Computed values

[LDA on r²SCAN+rVV10 geometries] freestanding anatase-phase (I41/amd) TiO₂ nanosheet with (100) faces and 8 cation layers, 2×1 supercell, 3 × (O adsorbed as peroxide) per 72 Å² cell on each surface (remark: not checked against measurements; these methods wrongly put other TiO2 phases below rutile): formation energy from bulk rutile (P42/mnm) and free O₂ molecules at 0 K = 259.2 meV per cation, E_rel of the parent bulk (ref. bulk rutile, P42/mnm) = -35.8 meV per cation